Simulation summary

Calculations on cubic VFeSb(110) covered by orthorhombic Sr₂Ta₂O₇(010) with r2SCAN+rVV10 with HSE06 band edges yield a valence band discontinuity ΔE_v (positive if higher in Sr₂Ta₂O₇) of -3.56 eV and a conduction band discontinuity ΔE_c (positive if higher in Sr₂Ta₂O₇) of -0.652 eV.

Calculations on tetragonal Sr₄P₂O(001)/cubic Li₂Te(110), lattice match 2 with r2SCAN+rVV10 yield a work of separation W_sep of 0.576 J/m2, a d_min (film–substrate) of 2.48 Å and an interface dipole barrier of -0.116 eV.

With r2SCAN+rVV10, we obtain for cubic Ta(111)/trigonal La₂O₂Se(0001) (remark: this method failed a lab check: work of separation) a work of separation W_sep of 2.15 J/m2.

With r2SCAN+rVV10, we obtain for cubic Nb₃Ge(100)/hexagonal VP(10-10) a work of separation W_sep of 3.57 J/m2, a d_min (film–substrate) of 2.33 Å and a contact potential difference of -1.30 eV.

Calculations on orthorhombic ScAlN₂(010) [wurtzite (10-10)] covered by cubic KHgF₃(100) with r2SCAN+rVV10 with HSE06 band edges yield a valence band discontinuity ΔE_v (positive if higher in KHgF₃) of -1.34 eV and a conduction band discontinuity ΔE_c (positive if higher in KHgF₃) of -3.39 eV.

With r2SCAN+rVV10, we obtain for hexagonal AlN(11-20)/orthorhombic AlInN₂(010) [wurtzite (10-10)] a work of separation W_sep of 1.86 J/m2, a d_min (film–substrate) of 1.62 Å and an interface dipole barrier of -0.158 eV.

With r2SCAN+rVV10 with HSE06 band edges, we obtain for a Rh(001)/LaInO₃(100) (orthorhombic perovskite type) stack an n-type barrier height of 1.75 eV.

Calculations on Pm-3m SrMg(110) on Fm-3m BaS(100) with r2SCAN+rVV10 yield a d_min (film–substrate) of 2.65 Å and an interface dipole barrier of 1.00 eV.